Simulation summary

| Compound | Space group | Case | Method | Remark | Defect formation energy [eV] |
|---|---|---|---|---|---|
| Ta2MoSe4Te2 | P3m1, #156 | neutral tantalum on the molybdenum site (Ta_Mo), 36-atom cell, from the pure elements | r²SCAN+rVV10 | doubtful: the cells may differ in a second way, such as a distortion that only some of them made, so their differences needn't come from the stated change | -0.10 |
| NbGaF6 | P312, #149 | neutral gallium interstitial (Ga_i), 24-atom cell, from the pure elements | PBEsol | - | 1.32 |
| NaHgF3 | R3c, #161 | neutral sodium on the mercury site (Na_Hg), 40-atom cell, from the pure elements | r2SCAN | doubtful | -1.48 |
| MgY2HfO6 | R3, #146 | neutral magnesium vacancy defect (v_Mg), 40-atom cell, from the pure elements | HSE06 | doubtful: it includes the strain energy of another functional's geometry | 9.91 |
| AuLaBaTe3 | P21/m, monoclinic | neutral Au on the Te site (next to 1 Au), 24 atoms per supercell, pure elements as reference | HSE06 | doubtful: it includes the strain energy of another functional's geometry | 2.66 |
| In4Ga2PAs5 | P1, #1 | neutral arsenic interstitial (As_i), 36-atom cell, from the pure elements | r²SCAN+D3(BJ) | - | 2.86 |
| MgPtPd4 | Cmmm, #65 | neutral palladium vacancy defect (v_Pd) (site 1 of 2), 36-atom cell, from the pure elements | r²SCAN+D3(BJ)-ATM | doubtful: it includes the strain energy of another functional's geometry | 1.54 |
| InGa4NAs4 | R3m | neutral N vacancy, 40-atom cell, from the pure elements | r²SCAN+D4 | doubtful: it includes the strain energy of another functional's geometry | 1.30 |
| Ga3Al3AsSb5 | Pm | neutral Sb-on-Al antisite (next to 1 As and 3 Sb), 24-atom cell, from the pure elements | PET-MAD-S 1.6 (machine-learned potential) | - | 1.96 |
| BaPt2Ga2 | P4/nmm, #129 | neutral barium vacancy defect (v_Ba), 30-atom cell, from the pure elements | HSE06 | doubtful: it includes the strain energy of another functional's geometry | 3.29 |
| Y4Rh3Bi8 | P-4m2, #115 | neutral rhodium on the bismuth site (Rh_Bi) (site 3 of 4), 30-atom cell, from the pure elements | r2SCAN | doubtful | 2.16 |
| LaInPo2 | Amm2, #38 | neutral indium on the lanthanum site (In_La), 24-atom cell, from the pure elements | r²SCAN+D3(BJ)+SOC | doubtful: it includes the strain energy of another functional's geometry | 3.77 |